DFT results

Calculations on Hf substituting for Fe in L12 Ni3Fe (Pm-3m) (1 in 8) with r2SCAN+rVV10 yield a substitutional energy of -0.59 eV.

Calculations on HgCs2Br (Cmcm) with HSE12s yield a theoretical E_gap of 0.00 eV.

With GGA-PBEsol, we obtain for indium at the zinc position in ZnRh2 (I4/mmm) (1/9 substitution) a substitutional energy of 0.16 eV.

With HISS, we obtain for the (010) surface of LaCu2F6 (C2/m) (4.1 Å film) (remark: doubtful: the cells may be in different spin or electronic states, so their differences needn't come from the stated change) a max. atomic spin moment m_s of 0.847 μB.

Calculations on a Zr4Hf4Sc3(001) slab (Immm) (film 17.4 angstroms in thickness) with HSE06 yield a theoretical E_gap of 0.00 eV.

With r²SCAN, we obtain for the (101) surface of PtPd2Al (I4/mcm) (8.9 Å film) a mean distance to the closest neighbouring atom of 2.521 angstrom, a film thickness (nucleus to nucleus) of 7.062 angstrom and a shortest interatomic contact of 2.494 angstrom.

With HSE06, we obtain for ZnLiPdBa (R3m) a N(E) within ~0.4 eV of E_F of 0.482 states/eV per atom.

With r2SCAN-L, we obtain for TiWSi (Pnma) a N(E) within ~0.4 eV of E_F of 0.463 states/eV per atom.

Calculations on an atomically thin sheet of Hf3S3Se2Te (R3) (2L) with r2SCAN+D3(BJ) yield an E_vac − E_VBM of 5.69 eV.

Calculations on a neutral tellurium-site vacancy (site 2 of 2) in PdBaTe (P-6m2) (periodic cell with 36 atoms) with r²SCAN yield an average outward relaxation of the first-neighbor shell around the defect of 0.174 angstrom and a maximum host-atom displacement Δr_max of 0.174 angstrom.

With PET-OMat-S (machine-learned potential), we obtain for CaGa4 (C2/m) (remark: doubtful) an atomic volume of 20.9 Å3/atom.

With vdW-DF2, we obtain for sulfur at the selenium position in Cu8AgSe6 (R-3) (1/12 substitution) (remark: doubtful: it includes the strain energy of another functional's geometry) a substitutional energy of -0.30 eV.

Calculations on a neutral scandium-site vacancy (site 3 of 4) in InSc4Y3N8 (R3m) (periodic cell with 48 atoms) with LDA (remark: doubtful: the moment doesn't fit the electron count, so bands are partly filled on this k-mesh) yield a M_tot per cell of 1.625 μB and a max. atomic spin moment m_s of 0.332 μB.

With r²SCAN, we obtain for lithium at the iron position in L21 AlFeCo2 (1/8 substitution) a unit-cell parameter a of 5.650 angstrom, a mean distance between the dopant and its 8 nearest neighbours of 2.490 angstrom and a lattice volume change on a per-atom basis of -0.453 %.

With LDA, we obtain for iodine at the selenium position in a sheet of VSe2 (1/24 substitution) (remark: doubtful: the moment doesn't fit the electron count, so bands are partly filled on this k-mesh) a M_tot per cell of 6.898 μB and a max. atomic spin moment m_s of 0.622 μB.

With HSE06, we obtain for Al3Ga4As7 (P1) a theoretical maximum bandgap in the neighbourhood of the Fermi energy of 2.008 eV and a theoretical E_gap (HOMO-LUMO) of 2.008 eV.

Calculations on Fe3CrV4 (P4/mmm) with PBEsol+DMFT yield a largest persistent d-electron local moment in the paramagnet of 0.726 μB and an instantaneous d-shell moment (maximum over sites) of 1.870 μB.

With HSE06, we obtain for bismuth at the germanium position in Ti2Hf3Ge3 (P63/mcm) (1/12 substitution) a substitutional energy of 1.91 eV.

With r2SCAN+rVV10, we obtain for ZnTi (P4/mmm) a formation energy of -0.23 eV/atom.

With r²SCAN, we obtain for a monoclinic NiMnLa2O6(010) slab (film 5.4 angstroms in thickness) a net magnetization of 0.50 μB per atom.

With vdW-DF3-opt2, we obtain for a neutral Ta-on-Nb antisite in Ta2NbSb (P42/mmc) (32-atom cell) a N(E) within ~0.4 eV of E_F of 0.583 states/eV per atom.

Calculations on a neutral vanadium-site vacancy in MoVP2 (P-3m1) (periodic cell with 36 atoms) with r²SCAN yield an average outward relaxation of the first-neighbor shell around the defect of -0.041 angstrom and a maximum host-atom displacement Δr_max of 0.062 angstrom.

With r²SCAN, we obtain for chlorine at the sulfur position in a sheet of ZrS2 (1/24 substitution) a unit-cell parameter a of 3.684 angstrom, a geometric thickness (center to center of the outermost atoms) of 2.969 angstrom, a mean distance between the dopant and its 3 nearest neighbours of 2.732 angstrom and a change in the in-plane area per atom of -0.442 %.

With GGA-PBEsol, we obtain for a neutral gallium-site vacancy (site 2 of 3) in SnGa4Zn3Ca2 (P-4m2) (30-atom supercell, referenced to the pure elements) a defect formation enthalpy ΔH_f of 1.35 eV.